Formula & Symmetry & Method & Result \\
\hline
BaSrPd₂ & Amm2, #38 & r2SCAN & electrons per atom (filled shells, Ba 5p) 6.0; band centre from the Fermi level (filled shells, Ba 5p) -13.52 eV; electrons per atom (filled shells, Pd 4d) 9.7; band centre from the Fermi level (filled shells, Pd 4d) -2.35 eV \\
CaTaWO6 & P42nm & r2SCAN+U & electrons per atom (filled shells, Ta 5d) 2.3; band centre from the valence band top (filled shells, Ta 5d) -5.22 eV; electrons per atom (filled shells, W 5d) 3.2; band centre from the valence band top (filled shells, W 5d) -4.80 eV; electrons per atom (filled shells, O 2p) 5.0; band centre from the valence band top (filled shells, O 2p) -3.97 eV \\
La2RuCuZn & P21/m & r2SCAN & electrons per atom (filled shells, La 5d) 2.3; band centre from the Fermi level (filled shells, La 5d) -2.00 eV; electrons per atom (filled shells, La 4f) 0.2; band centre from the Fermi level (filled shells, La 4f) -1.62 eV; electrons per atom (filled shells, Ru 4d) 7.4; band centre from the Fermi level (filled shells, Ru 4d) -2.01 eV \\
KGdP₄O₁₂ & C2/c, #15 & r2SCAN & electrons per atom (filled shells, K 3p) 6.0; band centre from the valence band top (filled shells, K 3p) -11.09 eV; electrons per atom (filled shells, Gd 5d) 1.1; band centre from the valence band top (filled shells, Gd 5d) -3.61 eV; electrons per atom (filled shells, Gd 4f) 7.0; band centre from the valence band top (filled shells, Gd 4f) -2.04 eV \\
Yb(H₂PO₂)₃ & C2/m, #12 & r2SCAN+rVV10 & electrons per atom (filled shells, Yb 5d) 1.2; band centre from the valence band top (filled shells, Yb 5d) -3.78 eV; electrons per atom (filled shells, Yb 4f) 13; band centre from the valence band top (filled shells, Yb 4f) -1.20 eV; electrons per atom (filled shells, H 1s) 1.0; band centre from the valence band top (filled shells, H 1s) -4.39 eV \\
C₆H₁₀BF₄N₃O₂ & P2₁, #4 & r2SCAN+rVV10 & electrons per atom (filled shells, C 2p) 2.6; band centre from the valence band top (filled shells, C 2p) -5.22 eV; electrons per atom (filled shells, H 1s) 0.6; band centre from the valence band top (filled shells, H 1s) -6.65 eV; electrons per atom (filled shells, B 2p) 0.8; band centre from the valence band top (filled shells, B 2p) -6.48 eV \\
Cu4Ge3SiO12 & Pmm2 & r2SCAN+U+rVV10 & electrons per atom (filled shells, Cu 3d) 9.2; band centre from the valence band top (filled shells, Cu 3d) -3.14 eV; electrons per atom (filled shells, Ge 4s) 0.5; band centre from the valence band top (filled shells, Ge 4s) -8.07 eV; electrons per atom (filled shells, Ge 4p) 1.0; band centre from the valence band top (filled shells, Ge 4p) -5.01 eV \\
BaLa2F8 & C2/m & r2SCAN & electrons per atom (filled shells, F 2p) 5.6; band centre from the valence band top (filled shells, F 2p) -1.15 eV \\